Simulation summary

| Crystal | Symmetry | System | Method | Distance between the Zr-N neighbours that the load stretches most (at 0% shear strain) [Å] | Distance between the Zr-N neighbours that the load stretches most (at 1.4% shear strain) [Å] | Distance between the Zr-N neighbours that the load stretches most (at 3.5% shear strain) [Å] | Distance between the Zr-N neighbours that the load stretches most (at 7% shear strain) [Å] | Distance between the Zr-N neighbours that the load stretches most (at 10.5% shear strain) [Å] | Distance between the Zr-N neighbours that the load stretches most (at 14% shear strain) [Å] |
|---|---|---|---|---|---|---|---|---|---|
| zirconium mononitride (ZrN) | Fm3̄m, no. 225 | under (111)[112̄] shear, all other stress components relaxed | r2SCAN | 2.293 | 2.299 | 2.310 | 2.329 | 2.350 | 2.374 |